Calculated properties

Q: What does DFT-r2SCAN give for monoclinic Cr2Te4Ti [C2/m, No. 12]?
A: The shear modulus is 34 GPa and the Young's modulus is 85 GPa.

Task: estimate the DFT-r2SCAN result for trigonal Ba6Pt2Zn [P-31m, No. 162].
Answer: net moment 0.01 μB per atom

Q: What does the bands' velocities (r2SCAN, with PBEsol's spin-orbit correction) give for LaSnBi [Cmcm]?
A: The plasma energy in r2SCAN, with any correction for spin-orbit coupling is 3.47 eV.

Task: estimate the DFT-r2SCAN result for monoclinic Al8Fe3 [C2/c, No. 15].
Answer: ratio of the second-greatest to the greatest of the three principal plasma energies 0.86, share of sunlight that a flat surface absorbs 50 %, transmittance of daylight through a film 10 nm thick 22 %, plasmonic quality −ε1/ε2 at 633 nm 0.00, reflectance at 633 nm 50 % and contrast of the reflectance between polarisations at 633 nm 6 points